DFT results

* sulvanite copper niobium selenide: r2SCAN+D3 formation energy -0.56 eV per atom
* Co3Sn2S2 (space group R-3m): BLYP formation energy -0.21 eV per atom
* bixbyite In2O3 (space group Ia-3): PET-OMat (a learned potential that was trained on PBE), at its own relaxed structure and not DFT's formation energy -1.58 eV per atom; vs experiment: formation enthalpy -927.4 kJ/mol (298 K)
* B33 PtZr: DFT (PBEsol) formation energy -1.10 eV per atom; vs experiment: formation enthalpy -190 kJ/mol
* ZnSeO3 (space group Pbca): PET-MAD (a learned potential that was trained on r2SCAN), at its own relaxed structure and not DFT's formation energy -1.21 eV per atom; vs experiment: ZnSeO3 (α): formation enthalpy -636.8 kJ/mol (298 K, approximate, derived from dissolution enthalpy, acid solution calorimetry)
* tetragonal BTO: DFT (LDA) formation energy -3.51 eV per atom; vs experiment: formation enthalpy -394.8 kcal/mol, or -3.424 eV/atom
* cobalt triantimonide skutterudite: r2SCAN-L formation energy -0.15 eV per atom; vs experiment: formation enthalpy -15 kcal/mol, or -0.163 eV/atom (298 K)
* sodium sulphate-V: DFT (LDA) formation energy -2.10 eV per atom; vs experiment: formation enthalpy -1384.5 kJ/mol (298 K)